a-In-Hf-O (In:Hf = 5:1) containing an H_i defect, N = 155 atoms, sample 4, E_F − E_CBM = 0, with respect to ½H2 / HISS (remark: a learned potential made the glass; not checked against measurements; includes a lasting rearrangement of the glass) / minimum E_form over sites (q = -1, hydroxyl next to 2 trapped electrons) -0.97 eV
a-In-Ga-O (In:Ga = 3:1) containing an H_i defect, N = 180 atoms, sample 1, E_F − E_CBM = 0, with respect to ½H2 / HISS (remark: a learned potential made the glass; not checked against measurements) / lowest defect formation energy over all sites, charge state +1 -1.16 eV
a-In-Mg-O (In:Mg = 5:1) containing an H_i defect, N = 145 atoms, sample 2, E_F − E_CBM = 0, with respect to ½H2 / HSE06 (relaxed in HSE06) (remark: a learned potential made the glass; not checked against measurements; includes a lasting rearrangement of the glass) / minimum E_form over sites (q = -1, hydroxyl next to 2 trapped electrons) 0.01 eV
a-In-Ti-O (In:Ti = 5:1) containing an H_i defect, N = 155 atoms, sample 5, E_F − E_CBM = 0, with respect to ½H2 / r2SCAN (remark: a learned potential made the glass; not checked against measurements; includes a lasting rearrangement of the glass) / minimum E_form over sites (q = -1, hydroxyl next to 2 trapped electrons) 0.21 eV
hydrogen interstitial (H_i) in a-In-W-Zn-O with In:W:Zn = 3:1:2, sample mean, E_F at the conduction-band edge, referenced to ½H2 / r2SCAN (remark: a learned potential made the glass; not checked against measurements; single trapped electrons weren't searched, and may be lower in hybrids) / lowest defect formation energy over all sites, charge state +1 -0.85 eV / formation energy at the most stable site in charge state -1 (hydride only at charge -1) 0.17 eV
interstitial H in amorphous In-Si-Zn oxide (In:Si:Zn = 3:1:2), 145-atom sample no. 6, Fermi level at the conduction band minimum, against ½H2 / HSE06 (remark: a learned potential made the glass; not checked against measurements) / lowest defect formation energy over all sites, charge state +1 -0.86 eV / formation energy at the most stable site in charge state -1 (hydride only at charge -1) 0.51 eV